Computed values

LDA run on In3Ga2Al3As8 in Cm, neutral antisite Al on the In sublattice (AlIn) (site 2 of 3), 48 atoms per supercell, pure elements as reference (remark: doubtful: it includes the strain energy of another functional's geometry) finished: formation enthalpy = -0.61 eV
PBEsol+SOC run on Fe3RhPd2 in Cmmm finished: N(E) within ~0.2 eV of EF = 0.908 states/eV per atom, largest on-site spin moment = 2.900 μB, magnitude of the largest atomic orbital magnetic moment = 0.070 μB
r²SCAN run on B2 PdCu in Pm-3m, Cd substituting for Cu, 1 in 16 finished: cell length a = 2.997 Å, mean dopant–neighbour distance over the 8 closest atoms = 2.670 Å, change in average atomic volume = 1.770 %
HSE06 run on MnGa4 in R-3m, Mn-site Pd (PdMn), substituted fraction x = 1/6 (remark: doubtful: it includes the strain energy of another functional's geometry) finished: energy of substitution = -0.50 eV